Computed values

surface reaction C₂H₂(ads) + O(ads) → CHC(ads) + OH(ads) on Ru(0001) by r2SCAN+rVV10//rev-vdW-DF2 (remark: the same calculation in rev-vdW-DF2 missed its lab check) => activation barrier from the separately adsorbed reactants 1.92 eV
surface reaction Mo(CH₂CHCH₂)(ads) + O(ads) → Mo(CH₂CCH₂)(ads) + OH(ads) on Mo(321) by r2SCAN+rVV10//rev-vdW-DF2 (remark: the same calculation in rev-vdW-DF2 missed its lab check) => activation barrier from the separately adsorbed reactants 1.71 eV